First-principles data

Ta3C2P (R32) was studied in PBEsol, where its volume per atom equals 12.8 Å3/atom.
The (110) surface of HfSiO4 (F-43m) (8.7 Å film) was studied in PBE, where its γ_surf equals 1.55 J m⁻².
Within LAK, a neutral tin vacancy defect (v_Sn) (site 1 of 2) in Sn3N4 (P31c) (28-atom cell) is found to have a net spin magnetization integrated over the cell of 4 μ_B and a maximum atom-resolved spin moment of 0.863 μ_B.
Neutral antisite cadmium on the tellurium sublattice (Cd_Te) in PbCdTe2 (R-3m) (28-atom cell) was studied in PBE, where its density of electronic states g(E) within roughly 0.4 eV on either side of the Fermi level equals 0.249 states/eV per atom.
A neutral W vacancy (site 3 of 4) in TiW7 (P2/m) (32-atom cell, Ti-rich) was studied in PBE, where its E_f equals 3.94 eV.
Within PBE, CoAgAl4 (R-3m) is found to have a volume per atom of 17.1 Å3/atom.
Within PBE, a (010)-oriented Te2As2S surface (C2/m) (3.9 Å film) is found to have an ionization potential of 5.16 eV.
A neutral silicon vacancy defect (v_Si) (site 1 of 6) in ordered Ge0.4Si0.6 (Imm2) (30-atom cell) was studied in PBE, where its average outward displacement of the defect's nearest neighbors equals -0.168 Å and its maximum host-atom displacement equals 0.233 Å.